Within HSE06, CeIn(BO₃)₂ [R3̄] is found to have a calculated least direct gap of 3.89 eV, a calculated band gap with spin-orbit coupling of 3.87 eV, a density of 5.17 g/cm³ and an energy above competing phases of 14 meV/atom.

Within r2SCANh, Ag₃SBr (silver sulfobromide) [Cm] (ISPIN = 1) is found to have a calculated least direct gap of 1.92 eV and a density of 6.50 g/cm³.